Simulation summary

compound  symmetry  case  theory  remark  ΔH_f [eV per atom]
monoclinic Cr2TaMoC4  #10  -  vdW-DF2  doubtful: it includes the strain energy of another functional's geometry  -0.01
Sr3Mg2Ag2As4  P-3m1  -  BEEF-vdW  -  -0.86
tetragonal Ba2Y2O4IBr  #99  -  DFT-PBEsol  -  -2.86
tetragonal Ba2RuPbS6  #123  -  DFT-HSE06  doubtful: it includes the strain energy of another functional's geometry  -0.82
Pd3Sb2S8  P-3m1  -  optB88-vdW  doubtful: it includes the strain energy of another functional's geometry  -0.21
rhombohedral ZnAl4As4S  #160  -  DFT-HSE06  -  -0.69
Ag2In4BiSbSe4  C222  -  DFT-HSE06  -  -0.36
orthorhombic MoZr2TiN2  #38  -  DFT-PBEsol  -  -1.20
trigonal PtAuPb2  #164  -  rMS-RPBEl  -  -0.15
cubic Rb4MoS4  #215  -  SevenNet-l3i5 (machine-learned potential)  -  -0.99
CsAgO2  Cmcm  -  TPSS  doubtful: it includes the strain energy of another functional's geometry  -0.68
cubic NbMn2Ga  #225  -  DFT-r2SCAN  -  -0.21
monoclinic NaCuMnSe2  #8  -  DFT-PBEsol  -  -0.55
orthorhombic TaReTe4  #51  -  rev-vdW-DF2  -  -0.18
trigonal HgBe7S5Se3  #156  -  DFT-PBEsol  -  -0.82
monoclinic SnZnSeTe  #9  -  DFT-PBEsol  -  -0.33
BaCuSO  Pmmm  -  DFT-HSE06  -  -1.13
orthorhombic Pt5Ti2Al7  #65  -  DFT-PBEsol  -  -0.83
tetragonal Zr4N2O5  #108  -  DFT-PBEsol  -  -2.94
Hf3TiO8  I-42m  -  DFT-HSE06  -  -3.49
Mg3Y3RhCuZn  P-62c  -  DFT-PBEsol  -  -0.36
monoclinic PdSnSe4  #14  -  rev-vdW-DF2  doubtful: it relaxed to a cell whose proportions differ from the given one's by over 8%  -0.20
rhombohedral AgBiTe2 (silver bismuth telluride)  #166  initially R-3m  PET-OMAD-S (machine-learned potential)  -  -0.14
trigonal LaIrSbO6  #163  -  DFT-r2SCAN  -  -2.02